gas-phase dissociation SiH(NMe2)3 → Si(NMe2)3 + H
functional: B2GP-PLYP-D3(BJ)//ωB97X-D3(BJ)
remark: not checked against measurements
bond dissociation energy at 0 K: 3.92 eV